Calculated properties

compound; space group; system; functional; density of states N(E) averaged over approximately E_F ± 0.4 eV [states/eV per atom]
orthorhombic TiPtPd; Pnma; Zr at the Ti position (ZrTi), 1 out of 8; OFR2; 0.604